## CaNbO3 (Pnma)
r2SCAN meta-GGA results
thermal pressure slope ∂Pth/∂T along a at 300 K: 3.4 MPa/K
thermal pressure coefficient along the b axis at 300 K: 5.0 MPa/K
thermal pressure coefficient along the c axis at 300 K: 4.6 MPa/K

## hexagonal CrNb4S8 (P6_3/mmc, #194)
r2SCAN meta-GGA results
thermal pressure slope ∂Pth/∂T along a at 300 K: 2.1 MPa/K
thermal pressure coefficient along the b axis at 300 K: 2.1 MPa/K
thermal pressure coefficient along the c axis at 300 K: 2.0 MPa/K

## trigonal Co2AlSi2 (P-3m1, #164)
r2SCAN meta-GGA results
thermal pressure slope ∂Pth/∂T along a at 300 K: 5.6 MPa/K
thermal pressure coefficient along the b axis at 300 K: 5.6 MPa/K
thermal pressure coefficient along the c axis at 300 K: 4.3 MPa/K

## anticotunnite Mg2Si
r2SCAN meta-GGA results
thermal pressure slope ∂Pth/∂T along a at 300 K: 3.3 MPa/K
thermal pressure coefficient along the b axis at 300 K: 3.1 MPa/K
thermal pressure coefficient along the c axis at 300 K: 3.1 MPa/K

## ZrGe (Pnma)
r2SCAN meta-GGA results
thermal pressure slope ∂Pth/∂T along a at 300 K: 3.7 MPa/K
thermal pressure coefficient along the b axis at 300 K: 3.8 MPa/K
thermal pressure coefficient along the c axis at 300 K: 3.4 MPa/K

## tetragonal Ta2Se (P4/nmm, #129)
r2SCAN+rVV10 results
thermal pressure slope ∂Pth/∂T along a at 300 K: 3.3 MPa/K
thermal pressure coefficient along the b axis at 300 K: 3.3 MPa/K
thermal pressure coefficient along the c axis at 300 K: 1.6 MPa/K

## hexagonal ordered W0.5Mo0.5Se2 (P-6m2, #187)
r2SCAN+rVV10 results
thermal pressure slope ∂Pth/∂T along a at 300 K: 1.7 MPa/K
thermal pressure coefficient along the b axis at 300 K: 1.7 MPa/K
thermal pressure coefficient along the c axis at 300 K: 0.58 MPa/K

## tetragonal Ca2YW2O8(AsO4) (I4_1/a, #88)
r2SCAN meta-GGA results
thermal pressure slope ∂Pth/∂T along a at 300 K: 3.4 MPa/K
thermal pressure coefficient along the b axis at 300 K: 3.4 MPa/K
thermal pressure coefficient along the c axis at 300 K: 3.6 MPa/K

## rhombohedral YCo12B6 (R-3m, #166)
r2SCAN meta-GGA results
thermal pressure slope ∂Pth/∂T along a at 300 K: 6.4 MPa/K
thermal pressure coefficient along the b axis at 300 K: 6.4 MPa/K
thermal pressure coefficient along the c axis at 300 K: 4.9 MPa/K

## orthorhombic TaW3 (Immm, #71)
r2SCAN meta-GGA results
thermal pressure slope ∂Pth/∂T along a at 300 K: 3.9 MPa/K
thermal pressure coefficient along the b axis at 300 K: 4.0 MPa/K
thermal pressure coefficient along the c axis at 300 K: 3.7 MPa/K

## tetragonal Cu4TiS4 (I-42m, #121)
r2SCAN meta-GGA results
thermal pressure slope ∂Pth/∂T along a at 300 K: 3.3 MPa/K
thermal pressure coefficient along the b axis at 300 K: 3.3 MPa/K
thermal pressure coefficient along the c axis at 300 K: 2.9 MPa/K

## tetragonal Fe5SiB2 (I4/mcm, #140)
r2SCAN meta-GGA results
thermal pressure slope ∂Pth/∂T along a at 300 K: 5.1 MPa/K
thermal pressure coefficient along the b axis at 300 K: 5.1 MPa/K
thermal pressure coefficient along the c axis at 300 K: 4.2 MPa/K